Computed values

DFT-r2SCAN gives CuSn (#62) a states at the Fermi level of 0.30 per eV per atom. DFT-r2SCAN gives VW₂Al₈ (#12) a states at the Fermi level of 0.36 per eV per atom. r²SCAN+rVV10 predicts that Co₂TaTe₂ (#62) has a states at the Fermi level of 0.29 per eV per atom. DFT-r2SCAN predicts that CaRhPtGa₂ (#119) has a states at the Fermi level of 0.37 per eV per atom.